{"formula": "reaction TiBr4* + Si* → TiBr3* + SiBr* on Si-terminated TiSi(210) (axes b < c < a)", "xc": "rev-vdW-DF2", "remark": "this method missed its lab check", "ΔE‡ from the separately adsorbed reactants [eV]": 0.58}
{"formula": "gaseous Mo(NtBu)2(OtBu)2", "xc": "PBE0-D3(BJ)", "distance from the central Mo to the ligand N atom [Å]": 1.730, "distance from the central Mo to the ligand O atom [Å]": 1.883, "q(Mo) of the central atom, IAO [e]": 1.54, "Bader charge of the central Mo atom [e]": 2.46}
{"formula": "monoclinic Ga2O3", "case": "nickel diffusing interstitially, path: the lowest for long-range travel along one line, charge +2", "xc": "HSE06 hybrid DFT", "remark": "a rival form or path lies close; the supercell may bias an open shell's anisotropy; not checked against measurements", "slope of migration energy vs. tensile biaxial strain in the (001) plane [meV/%]": -78, "dE_m/dε (uniaxial stress ∥ [100], tensile ε > 0) [meV/%]": -42}
{"formula": "reaction Ta(N(CH3)2)5* + H* → Ta(N(CH3)2)4* + HN(CH3)2* on Al-terminated Al3Ta(110)", "xc": "rev-vdW-DF2", "remark": "this method missed its lab check; the saddle is only one stage's, and another may be higher; a lower minimum lies just before the saddle; DFT didn't follow the whole path", "ΔE‡ from the separately adsorbed reactants [eV]": 0.78}
{"formula": "gaseous HfCl3(StBu)", "case": "name: (tert-butanethiolato)trichlorohafnium", "xc": "ωB97X-D3(BJ)", "largest Cl–Hf–S bond angle [°]": 113}
{"formula": "2nd intermediate of Ga-P scission in GaP wet etching (etchant HBr, water solvent, cluster model GaCl2(H2O)-PH2)", "case": "3 further explicit waters, etchant at 1 mol/L, its parts already together, a path on which the metal first binds the new group; at this point: with the bond whole and a new group other than water on the metal", "xc": "ωB97M-V/SMD//B3LYP-D4", "Ga-P Wiberg bond order (bond to the leaving group)": 0.51, "IAO-derived charge of the gallium center [e]": 0.70, "IAO partial charge of the leaving phosphorus atom [e]": 0.27, "Wiberg index of the Ga–Br bond just formed": 0.79}
{"formula": "single gas-phase pair of neutral Kr and In atoms", "case": "interaction energy as a fraction of the bare internuclear repulsion, lowest state identified", "xc": "scalar-relativistic r2SCAN", "remark": "not checked against measurements", "Coulomb screening factor for atoms 3.5 Å apart": -2.23e-06}
{"formula": "monoclinic InGaZnO4", "sg": "P2/m", "case": "lithium on the zinc site (LiZn), Ga and Zn ordered in rows, charge +1, spin 1, about C1 symmetry, nucleus: Ga with 4 O at 1.84 to 1.87 Å, 2.66 Å from the atom with the most spin", "xc": "HSE06 hybrid DFT", "remark": "the isotropic part lacks core polarization", "gallium-69 contact hyperfine constant [MHz]": -17.7, "axial hyperfine coupling constant b of ⁶⁹Ga (with A∥ = a + 2b) [MHz]": -0.27}
{"formula": "H–Si(100)(2×1) with one Si–H bond per dimer atom", "case": "surface Si atom (bonded to 3 Si, and to Si of the adsorbate; 0.1 Å above the adsorbate-free surface's top heavy atom) beside the adsorbed product of the step Si-H* + SiH(NMe2)3 → Si-SiH(NMe2)2* + HNMe2, surface concentration Γ = 0.85 nm⁻²", "xc": "HSE06 ΔSCF on r2SCAN+rVV10 geometries", "remark": "its lab check passed, but had no case like this; the product may have lower forms", "Si 2p3/2 binding energy (referenced to the vacuum level of the adsorbate-free surface, calibrated to one measured line) [eV]": 103.89, "Si 2p3/2 binding energy shift relative to the substrate peak [eV]": -0.02}
{"formula": "bilayer of a-Al2O3 on top of a-InGaZn4O7", "case": "Al atom (bonded to 4 O at 1.70 to 1.80 Å; 1.8 Å from the defect's centre; 3.3 Å into the amorphous Al2O3 from the interface) at an O vacancy (charge +2; 5.1 Å into the amorphous Al2O3 from the interface) in a stack", "xc": "HSE06 hybrid DFT", "remark": "one small model of the interface; includes a wider rearrangement of the stack", "ground-state Al partial charge from intrinsic atomic orbitals [e]": 1.38}
{"formula": "tetragonal HfO2 (P42/nmc)", "case": "pinned to the (101) surface mesh of the polar phase at +1% biaxial strain, own lowest-energy film orientation", "xc": "r2SCAN+rVV10", "mean net Bader charge of Hf [e]": 2.74, "mean net Bader charge of O [e]": -1.37}
{"formula": "the gas-phase dissociation PHCl → PCl + H", "xc": "CCSD(T)//ωB97X-D3(BJ)", "remark": "not checked against measurements", "bond dissociation energy D_0 [eV]": 3.02}
{"formula": "wurtzite AlN doped with Sc (41.7% of all cation sites), with the dopants filling adjacent c-planes in sequence", "case": "Al28Sc20N48 supercell, zero stress, monodomain", "xc": "r2SCAN meta-GGA", "e33 [C/m2]": 1.65, "e31 [C/m2]": -0.51, "e15 [C/m2]": -0.32, "clamped-film piezoelectric coefficient e31,f [C/m2]": -1.38}
{"formula": "tetragonal HfSiO4", "sg": "I41/amd", "case": "gallium on the hafnium site (GaHf)", "xc": "DD-RSH-CAM", "remark": "a further charge may be stable; this method missed its lab check", "most positive stable charge [e]": 1, "lower end of the stable charge-state range [e]": -3}
{"formula": "ZnO:Ga (P6₃mc) with [Ga] = 5.9×10²⁰ cm⁻³ (1.39% of Zn sites)", "case": "periodic neutral impurities, r2SCAN lattice of the undoped host, spin-orbit coupling neglected", "xc": "r2SCAN meta-GGA", "remark": "the same calculation in HSE06 missed its lab check", "conductivity effective mass along c (pristine host, rigid-band model, same electron density) [mₑ]": 0.385, "m*_opt ⊥ c (undoped host, rigid bands, same n) [mₑ]": 0.401}
{"formula": "rhombohedral perovskite LaAlO3", "case": "missing aluminum atom complexed with a missing oxygen atom (VAl–VO), lowest-energy structure taken separately for each charge", "xc": "r2SCAN meta-GGA", "remark": "rough, as the host's stress is far from linear; not checked against measurements", "dε(-1/-2)/dP, referenced to the VBM [meV/GPa]": 7, "shift per unit pressure of the (-1/-2) trap depth measured from the conduction band edge, EC − ET [meV/GPa]": -13}
{"formula": "zinc blende SiGe", "case": "cobalt on the silicon site (CoSi), ordered alloy, lowest-energy configuration for each charge state", "xc": "DD-r2SCAN", "remark": "not checked against measurements", "P_min (q = 0), lowest principal value of the elastic dipole tensor Pij (P > 0 for expansion) [eV]": -3.7, "second-largest principal component of the elastic dipole tensor for charge state 0 (positive if the defect expands the lattice) [eV]": -3.7, "highest principal component of the elastic dipole tensor, P_max (charge state 0, positive for expansion of the host) [eV]": 3.6}
{"formula": "one Ne atom on free-standing monolayer h-BN with a six-atom hole (one ring) whose 6 rim atoms each carry one H", "xc": "transition-state theory on HSE06-D3(BJ) on r2SCAN+rVV10 geometries", "remark": "not checked against measurements; rough, by a factor of ten or more; no tunnelling", "log10 of the crossing frequency in s⁻¹ through a single pore from the gas at 1 bar, 25 °C": -8.1, "log10 of the crossing frequency in s⁻¹ through a single pore from the gas at 1 bar, 400 °C": 0.0}
{"formula": "the reaction SiHOH* → OH* + SiH* on Mo(110)", "xc": "rev-vdW-DF2", "remark": "not checked against measurements", "ΔE of reaction with adsorbates at infinite separation [eV]": -0.31}
{"formula": "amorphous In-Zn oxide (In:Zn = 1:1)", "case": "O atom (bonded to 2 In and 2 Zn; 2.83 Å from the defect) at an O vacancy holding one H (charge +1; as H on metal; the missing O was bonded to 3 In and 1 Zn; nearest metals In at 2.0 Å, In at 2.3 Å, In at 2.5 Å, Zn at 2.6 Å and Zn at 2.6 Å)", "xc": "r2SCAN meta-GGA", "remark": "not checked against measurements; a learned potential made the glass; without the cell's charged background, about 0.2 eV higher per unit of positive charge; with the core hole its sign may differ", "O 1s BE shift (initial state only) vs. mean O BE of the defect-free film [eV]": 0.27, "initial-state O 1s core-level binding energy shift relative to the same atom in the defect-free structure [eV]": 0.04}
{"formula": "the reaction CH3CHCH2N(CH3)CH3* → CH3N(CH3)CH2CHCH2* + H* on Al-terminated θ-CuAl2(001)", "xc": "harmonic transition-state theory on rev-vdW-DF2", "remark": "this method missed its lab check on barriers", "log₁₀ of the forward rate constant kf (s⁻¹) at 200 °C": -1.3, "log₁₀ of the forward rate constant kf (s⁻¹) at 300 °C": 1.2, "log₁₀ of the forward rate constant kf (s⁻¹) at 400 °C": 3.0, "log10 of the backward rate constant in site⁻¹ s⁻¹ at 300 °C and unit coverages": 4.1}
{"formula": "gas-phase oxidative addition Ru(cymene) + NH3 → RuH(cymene)(NH2)", "case": "cymene: p-cymene", "xc": "r2SCAN-D4//ωB97X-D3(BJ) (ωB97X-V for some structures)", "remark": "the same calculation in ωB97M-V missed its lab check on activation energies", "enthalpic barrier at 298 K from infinitely separated reactants along the triplet reaction path [kJ/mol]": -30.7}
{"formula": "vacancy-compensated P21/c HfO2 with 6.25 cation% La and 1.56% of the O sites empty (dopants filling adjacent cation layers in sequence, layer normal along c of the polar phase)", "case": "relaxed lattice, Hf30La2O63 simulation cell", "xc": "HSE06 on r2SCAN+rVV10 geometries", "remark": "not checked against measurements", "calculated energy band gap (counting any defect levels) [eV]": 4.99}
{"formula": "wurtzite AlN co-doped with Ca (25% of cation sites) and Hf (25% of cation sites)", "case": "σ = 0, monodomain, single SQS configuration, Al24Ca12Hf12N48", "xc": "HSE06 hybrid DFT", "remark": "not checked against measurements", "C11 [GPa]": 230, "C12 [GPa]": 129, "C13 [GPa]": 107, "C33 [GPa]": 147, "C44 [GPa]": 79}
{"formula": "reaction AlH2(Cp)* → AlH2* + (Cp)* on Al/Rh-terminated RhAl(110)", "xc": "RPBE//rev-vdW-DF2", "remark": "this method puts whole depositions too far uphill", "ΔE of reaction with adsorbates at infinite separation [eV]": -0.03}
{"formula": "Ti at the (11-23)[1-100] symmetric tilt boundary in hexagonal close-packed Ru", "case": "Ru-site substitution, solute areal density 3.63 nm⁻²", "xc": "r2SCAN meta-GGA", "smallest distance between an titanium atom and any ruthenium atom [Å]": 2.61, "Bader-analysis charge state of the titanium solute (negative = electrons gained) [e]": 1.46, "grain boundary expansion relative to the clean boundary, measured along the boundary normal [Å]": 0.03}
{"formula": "gas-phase abstraction Co(tmeda)Cl2 + CH3 → Co(CH3N(CH3)CH2CHN(CH3)CH3)Cl2 + CH4", "case": "tmeda: tetramethylethylenediamine", "xc": "r2SCAN-D4//ωB97X-D3(BJ)", "remark": "the same calculation in ωB97M-V missed its lab check on transition metals' reaction enthalpies; spin-contaminated", "ΔrH(298 K) [kJ/mol]": -68.3}
{"formula": "(011) twin boundary of C54 TiSi2 with an interstitial F atom", "case": "most stable interstitial site, one solute atom per 1.13 nm², with a the shortest axis and c the longest", "xc": "r2SCAN meta-GGA", "remark": "not checked against measurements", "ΔE_seg (bulk interstitial reference in TiSi2, negative = segregation favored) [eV]": -1.11}
{"formula": "single Cu adatom on Cu(111) with 25% of the surface-layer atoms replaced by Pt", "xc": "DFT (PBEsol)", "remark": "the same calculation in r2SCAN+rVV10 missed its lab check on metal adatoms; the added element's arrangement is assumed", "adatom adsorption energy, E_ads = E(slab+atom) − E(slab) − E(atom) [eV]": -3.062}
{"formula": "bixbyite In2O3", "sg": "Ia-3", "case": "Fe migration by the interstitial mechanism, path: the lowest for long-range travel, charge +3", "xc": "DFT (PBEsol)", "remark": "the supercell may bias an open shell's anisotropy; not checked against measurements", "strain derivative of the migration barrier for biaxial strain in the (001) plane (tensile positive), minimum over orientations [meV/%]": -111, "dE_m/dε for in-plane biaxial strain, (001) plane (ε > 0 in tension, max. over orientations) [meV/%]": -17, "min. dE_m/dε over orientations (uniaxial stress ∥ [110], tensile ε > 0) [meV/%]": -74, "upper limit over orientations of the slope of hopping barrier versus tensile strain, uniaxial loading along [110] [meV/%]": 58}
{"formula": "cubic Ir", "sg": "Fm-3m", "case": "self-supporting film (orientation (110), thickness 1.36 nm), conduction along [1-10] at 300 K, 10 atomic planes thick", "xc": "PBEsol on rescaled r2SCAN geometries", "remark": "not checked against measurements", "ballistic conductance normalised to width [G₀/nm]": 27.1, "area-normalized ballistic conductance [×10¹⁵ S/m²]": 1.55, "ballistic conductance per unit area normalised by its bulk value": 0.758, "conductivity ratio σ/σ_bulk assuming equal, constant relaxation times": 0.526}
{"formula": "the reaction AlH(Me-amd)* → AlH* + Me-amd* on Al/Ir-terminated IrAl(110)", "case": "Me-amd: N,N'-dimethylacetamidinate", "xc": "harmonic transition-state theory on optB88-vdW//rev-vdW-DF2", "remark": "the same calculation in rev-vdW-DF2 missed its lab check on barriers", "log10 of the backward rate constant in site⁻¹ s⁻¹ at 300 °C and unit coverages": 10.7}